Simulation summary

bixbyite In₂O₃, Zn_{In}-Ti_{In} pair, charge +1, spin 1/2, on the In site with 6 O at a mean 2.19 Å and the In site with 6 O at a mean 2.19 Å, about C1 symmetry, nucleus: In with 6 O at 2.12 to 2.29 Å, 4.79 Å from the atom with the most spin; hybrid DFT (HSE06) (remark: a lower, rearranged state exists; the isotropic part lacks core polarization); principal ¹¹⁵In hyperfine value (smallest in size) -40.2 MHz; principal ¹¹⁵In hyperfine value (middle in size) -44.6 MHz; principal ¹¹⁵In hyperfine value (largest in size) -44.8 MHz